First-principles data

| Crystal | Space group | System | Functional | Result |
|---|---|---|---|---|
| Na4MgTe2Cl2 | I4/mmm | -0.75% uniaxial strain along [110] | GGA-PBE | length of lattice vector a 5.872 angstrom; c lattice constant 13.75 angstrom; density ρ 3.099 g cm⁻³; average nearest-neighbor distance 2.795 angstrom; shortest Cl–neighbor distance in the first coordination shell 2.597 angstrom; longest Cl–X distance (X = first-shell neighbor) 2.978 angstrom |
| LiAuO | I4/mmm | - | HSE06 | calculated minimum direct energy gap 2.693 eV |
| LaTaN2O | Fmmm | +2% strain applied along the [010] axis | r²SCAN | V/N 13.3 Å^3/atom |
| Mg2GeSiO6 | R3 | - | SevenNet-0+D3(BJ) (machine-learned potential) | V/N 9.4 Å^3/atom |